Simulation summary

Calculations on the reaction O-SiH3* + MeNH2 → O-SiH2(NHMe)* + H2 (co-reactant's ligand exchange; following O-H* + SiH3(NiPr2) → O-SiH3* + HNiPr2; the grafted Si is bonded to one O of the surface) on OH-terminated α-cristobalite SiO2(101) with 4.9 OH nm⁻² as single silanols (calculated in a cell of 1.63 square nanometers) with HSE06-D3(BJ)//r²SCAN+rVV10 with a ωB97M-V cluster correction (remark: r2SCAN+rVV10 missed its lab check on barriers; a higher saddle may lie on the way) yield an E_act (adsorbed reactants → TS) of 1.50 eV, an ETS relative to the separated reactants of 0.63 eV and an Ea,rev (from adsorbed products) of 1.48 eV.
With HSE06-D3(BJ)//r²SCAN+rVV10, we obtain for the reaction SiH2Cl* → SiHCl* + H* (decomposition of an adsorbed fragment; the group's H moves to a surface Si atom that is three or more bonds from its site, and its Si atom bonds to a surface Si atom that is two bonds from its site) at the two atoms of one dimer (Si-SiH2Cl and Si-Cl) on otherwise adsorbate-free Si(001)-2×1 at −1.5% in-plane strain (cell cross-section 2.29 nm² parallel to the surface) (remark: r2SCAN+rVV10 missed its lab check on barriers; a bare dimer is flat rather than buckled in some state; a spin crossing wasn't calculated; the reference surface relaxed to a lower form) an Ea of 1.08 eV and a reverse activation energy of 1.49 eV.
With ωB97M-V//r²SCAN+rVV10, we obtain for the etch step (*Ge)3GeBr + H2O(g) → (*Ge)2GeBr(OH) + *GeH (H2O breaking the Ge-Ge back bond) on H-terminated Ge(111) with one H per top-layer Ge atom (simulation cell with a 1.25 nm² cross-section parallel to the surface) (remark: r2SCAN+rVV10 missed its lab check on barriers) an E(TS) − E(adsorbed state) of 2.46 eV, a TS energy relative to separated reactants of 2.26 eV and a reverse activation energy of 1.36 eV.
With r²SCAN+rVV10, we obtain for the reaction O-H* + O-Y(OH)2* → (O)2Y(OH)* + H2O (condensation; following O-H* + YCp3 → O-Y(C5H5)2* + CpH and then O-Y(C5H5)2* + H2O → O-Y(C5H5)(OH)* + CpH and then O-Y(C5H5)(OH)* + H2O → O-Y(OH)2* + CpH; the grafted Y is bonded to one O and two OH of the surface) on hydroxylated α-Al2O3(0001) with 15.3 bridging OH per nm² (calculated in a cell of 1.37 square nanometers) (remark: not checked against measurements) an Ea of 0.63 eV, an Ea,rev (from adsorbed products) of 0.02 eV and an overall barrier height including desorption, max(Ej − Ei) over all states i and later states j of 1.63 eV.
Calculations on the etch step (*N)2(*NH)SiF + HF(g) → (*N)2SiF2···*NH2 (HF adding across the Si-N back bond (to *NH); biaxially strained by +2%) on (0001) surface of β-Si3N4 terminated by NH2 (6.0 nm⁻²) and NH (6.0 nm⁻²) (computational cell spanning 1.56 nm² in the surface plane) with rev-vdW-DF2//r²SCAN+rVV10 (remark: r2SCAN+rVV10 missed its lab check on barriers; a higher saddle may lie on the way) yield an E_act (adsorbed reactants → TS) of 1.28 eV.
Calculations on the reaction CH3* + H* → CH4(g) (recombinative desorption) at two bonded surface atoms (In-CH3 and N-H) on otherwise clean InN(10-10) (1.61 nm² cell) with RPBE//r²SCAN+rVV10 (remark: r2SCAN+rVV10 missed its lab check on barriers) yield an Ea of 2.33 eV and an activation energy of the reverse reaction starting from the adsorbed products of 1.12 eV.
Calculations on the reaction Si-O + NH3 → Si-NH2 + H-O of one molecule with one Si-O bond in amorphous-phase Zn2SiO4 (one representative site: d(Si–O) = 1.63 Å, attacked Si neighbors 4 O, leaving O neighbors 1 Si + 2 Zn, ∠Si–O–X = 124°, 129° from this bond) with rev-vdW-DF2 on r²SCAN+rVV10 geometries (remark: barely checked against measurements; a learned potential made the glass; other bonds change too; probably about 0.2 eV too low, to judge by coupled cluster on molecules; the search is unsure in glasses with a metal; includes the molecule's move from another atom, where it may react more easily; the attacked bond doesn't fully break) yield an activation barrier ΔE‡ referenced to the molecule's most stable precursor state at the bond of 1.60 eV.
Calculations on the etch step *SH + *SH → *S + H2S(g) (H2S forming from SH and a neighbouring SH; once the site has reacted with 2 HCl) on bare zinc-blende ZnS(110) (1.22 nm² cell) with rev-vdW-DF2//r²SCAN+rVV10 (remark: not checked against measurements; a higher saddle may lie on the way; a spin crossing wasn't calculated; the initial surface may have a lower form; the path doesn't form the gaseous product; the saddle covers only a later part of the step) yield an Ea of 1.32 eV.
With HSE06-D3(BJ)//r²SCAN+rVV10, we obtain for the reaction O-H* + W(NtBu)2(NMe2)2 → O-W(NtBu)2(NMe2)* + HNMe2 (first ligand exchange) on hydroxylated monoclinic HfO2(-111), with 2.3 terminal OH and 2.3 bridging OH per nm² (1.31 nm² cell) (remark: r2SCAN+rVV10 missed its lab check on barriers; a lower path may exist) a barrier height referenced to the adsorbed state of 0.17 eV, a transition state energy with respect to the isolated reactants of -1.84 eV and an activation energy of the reverse reaction starting from the adsorbed products of 0.01 eV.
Calculations on the etch step (*Ge)2(*GeH)Si(OH) + HF(g) + HF(g) → (*Ge)2SiF(OH) + *GeH2 + HF(g) (HF breaking the Si-Ge dimer bond, with a second HF as the proton's relay) on Si0.5Ge0.5(100), with OH on each dimer's Si and H on its Ge, on alternate sides of the row (at the Si that starts bonded to O at 1.66, Ge at 2.39, Ge at 2.39 and Ge at 2.46 Å, whose 2.46 Å bond breaks, 1.22 nm² cell) with r²SCAN+rVV10 (remark: this method missed its lab check on barriers; a higher saddle may lie on the way; one random arrangement of the alloy) yield an E_act (adsorbed reactants → TS) of 1.54 eV, a barrier height relative to the separated reactants of 0.11 eV and a reverse barrier height measured from the adsorbed product state of 2.03 eV.
Calculations on the reaction GaCl3(g) → GaCl2* + Cl* (dissociative adsorption; GaCl2 goes to the Sb atom and Cl to the In atom) at two bonded surface atoms (bare In and bare Sb) on clean InSb(110) (1.80 nm² cell) with RPBE//r²SCAN+rVV10 (remark: r2SCAN+rVV10 missed its lab check on barriers) yield a barrier height referenced to the adsorbed state of 0.66 eV, a transition state energy with respect to the isolated reactants of -0.34 eV and a reverse activation energy of 0.22 eV.